{"formula": "bilayer of H-MoSeTe (Te-Mo-Se from the bottom) on H-MoSeTe (Se-Mo-Te from the bottom) midway between AbA BaB and AbA CbC stacking", "case": "atomic planes listed from the bottom, A/B/C for anions and a/b/c for cations", "xc": "optB86b-vdW", "remark": "not checked against measurements; sensitive to the choice of valence shells", "relative stacking energy (AbA BaB set to zero) [meV per unit cell]": 40.88, "vdW gap d_vdW (atomic plane to atomic plane) [Å]": 3.707}
{"formula": "bilayer of H-MoSTe (S-Mo-Te from the bottom) with its upper layer shifted 1/6 of the cell's long diagonal from AbA AcA stacking", "case": "sites lettered from the bottom, anions in capitals, AbA BaB is at 1/3", "xc": "r²SCAN+rVV10", "remark": "not checked against measurements; rough, as the gap is nearly or fully closed", "relative stacking energy (AbA BaB set to zero) [meV per unit cell]": 49.84, "vdW gap d_vdW (atomic plane to atomic plane) [Å]": 3.646, "potential step (top vacuum minus bottom vacuum) [mV]": 2608.3}
{"formula": "a bilayer of H-WSeTe (Te-W-Se from the bottom) on H-WSeTe (Se-W-Te from the bottom) in AbA AcA stacking", "case": "sites lettered from the bottom, anions in capitals", "xc": "rev-vdW-DF2", "remark": "not checked against measurements; sensitive to the choice of valence shells", "relative stacking energy (AbA BaB set to zero) [meV per unit cell]": 92.62, "vdW gap d_vdW (atomic plane to atomic plane) [Å]": 4.139}